DFT results

an optimally tuned hybrid (PBE-based, with a spin-orbit correction) run on MgIn2Te4 (I-4) finished: calculated band gap indirectness (E_dir − Eg) from the optimally tuned hybrid = 0.00 eV
an optimally tuned hybrid (PBE-based, with a spin-orbit correction) run on wulfenite (PbMoO4) (I41/a) finished: calculated band gap indirectness (E_dir − Eg) from the optimally tuned hybrid = 0.16 eV
an optimally tuned hybrid (PBE-based, with a spin-orbit correction) run on CsH₄F₅ (Fdd2) finished: calculated band gap indirectness (E_dir − Eg) from the optimally tuned hybrid = 0.03 eV
an optimally tuned hybrid (PBE-based, with a spin-orbit correction) run on Rb₂O (Pnma) finished: calculated band gap indirectness (E_dir − Eg) from the optimally tuned hybrid = 0.00 eV
an optimally tuned hybrid (PBE-based) run on VNa₃O₄ (Pmn2₁) finished: calculated band gap indirectness (E_dir − Eg) from the optimally tuned hybrid = 0.07 eV, tuned short-range exact-exchange mixing parameter = 25.4 %, spread of the WF selected for tuning = 1.02 Å²
an optimally tuned hybrid (PBE-based) run on KHSO₄ (P2₁/c) finished: calculated band gap indirectness (E_dir − Eg) from the optimally tuned hybrid = 0.02 eV, tuned short-range exact-exchange mixing parameter = 38.8 %, spread of the WF selected for tuning = 1.94 Å²
an optimally tuned hybrid (PBE-based, with a spin-orbit correction) run on thoreaulite (Ta₂SnO₆) finished: calculated band gap indirectness (E_dir − Eg) from the optimally tuned hybrid = 0.03 eV
an optimally tuned hybrid (PBE-based, with a spin-orbit correction) run on SnHg₃F₆ (C2/m) finished: calculated band gap indirectness (E_dir − Eg) from the optimally tuned hybrid = 0.42 eV
an optimally tuned hybrid (PBE-based, with a spin-orbit correction) run on Ag2AlBS4 (P2221) finished: calculated band gap indirectness (E_dir − Eg) from the optimally tuned hybrid = 0.22 eV
an optimally tuned hybrid (PBE-based, with a spin-orbit correction) run on Sr2PO3F3 (Cc) finished: calculated band gap indirectness (E_dir − Eg) from the optimally tuned hybrid = 0.24 eV
an optimally tuned hybrid (PBE-based, with a spin-orbit correction) run on Cs2CuTaS4 (C2) finished: calculated band gap indirectness (E_dir − Eg) from the optimally tuned hybrid = 0.26 eV
an optimally tuned hybrid (PBE-based, with a spin-orbit correction) run on RbBF₄ (I4₁/amd) finished: calculated band gap indirectness (E_dir − Eg) from the optimally tuned hybrid = 0.00 eV
an optimally tuned hybrid (PBE-based) run on orthorhombic TiCaO₃ (Pnma) finished: calculated band gap indirectness (E_dir − Eg) from the optimally tuned hybrid = 0.00 eV, tuned short-range exact-exchange mixing parameter = 23.3 %, spread of the WF selected for tuning = 1.14 Å²
an optimally tuned hybrid (PBE-based, with a spin-orbit correction) run on CuBa₂O₂Cl (R3m) finished: calculated band gap indirectness (E_dir − Eg) from the optimally tuned hybrid = 0.02 eV
an optimally tuned hybrid (PBE-based, with a spin-orbit correction) run on MgRb₃H₅ (I4/mcm) finished: calculated band gap indirectness (E_dir − Eg) from the optimally tuned hybrid = 0.05 eV
an optimally tuned hybrid (PBE-based, with a spin-orbit correction) run on AgRhP2Se6 (P-31c) finished: calculated band gap indirectness (E_dir − Eg) from the optimally tuned hybrid = 0.08 eV
an optimally tuned hybrid (PBE-based, with a spin-orbit correction) run on AgBS₂ (I4̄2d) finished: calculated band gap indirectness (E_dir − Eg) from the optimally tuned hybrid = 0.15 eV
an optimally tuned hybrid (PBE-based, with a spin-orbit correction) run on GaLi₂NaP₂ (P4̄m2) finished: calculated band gap indirectness (E_dir − Eg) from the optimally tuned hybrid = 0.00 eV
an optimally tuned hybrid (PBE-based) run on Mg₂CaN₂ (P3̄m1) finished: calculated band gap indirectness (E_dir − Eg) from the optimally tuned hybrid = 0.00 eV, tuned short-range exact-exchange mixing parameter = 21.9 %, spread of the WF selected for tuning = 1.66 Å²
an optimally tuned hybrid (PBE-based) run on AlLiS₂ (Pna2₁) finished: calculated band gap indirectness (E_dir − Eg) from the optimally tuned hybrid = 0.07 eV, tuned short-range exact-exchange mixing parameter = 39.2 %, spread of the WF selected for tuning = 1.84 Å²
an optimally tuned hybrid (PBE-based, with a spin-orbit correction) run on BaCdC₂O₆ (R3̄c) finished: calculated band gap indirectness (E_dir − Eg) from the optimally tuned hybrid = 0.19 eV
an optimally tuned hybrid (PBE-based, with a spin-orbit correction) run on K2PdS2 (Immm) finished: calculated band gap indirectness (E_dir − Eg) from the optimally tuned hybrid = 0.59 eV
an optimally tuned hybrid (PBE-based, with a spin-orbit correction) run on ZnYCsTe₃ (R3m) finished: calculated band gap indirectness (E_dir − Eg) from the optimally tuned hybrid = 0.12 eV
an optimally tuned hybrid (PBE-based) run on AlBeF₅ (I4̄) finished: calculated band gap indirectness (E_dir − Eg) from the optimally tuned hybrid = 0.08 eV, tuned short-range exact-exchange mixing parameter = 48.0 %, spread of the WF selected for tuning = 0.53 Å²